Calculated properties

DFT-r2SCAN gives indium at the Σ9 (221)[1-10] symmetric tilt grain boundary in fcc copper (solute at its minimum-energy site, area per solute 0.77 nm²) a shortest In-Cu distance from the solute of 2.46 Å, a Bader charge of the In solute of 0.49 e and a Voronoi volume of the In solute of 14.2 Å³.